Ti2Ni2In (P42/mnm), (100) surface, 13.7 Å film / PBEsol / specific surface energy 2.17 J/m^2
intermetallic Ti2AgZn (110) (#123), 4.0 Å slab / PBEsol / average distance from each atom to its closest neighbor 2.672 angstrom / slab thickness d between the centres of the outermost atoms 1.926 angstrom / minimum distance between any two atoms 2.643 angstrom
VWS2Te2 (#187), Se_Te center, site fraction 1/8 / LDA (remark: doubtful: it includes the strain energy of another functional's geometry) / ΔE_sub -1.02 eV
Cd6SnSb (cadmium tin antimonide) (#123), Pb_Cd center (next to 8 Cd and 2 Sb), doped with 16.7% lead / rSCAN / density of states within about 0.4 eV of the Fermi energy 0.421 states/eV per atom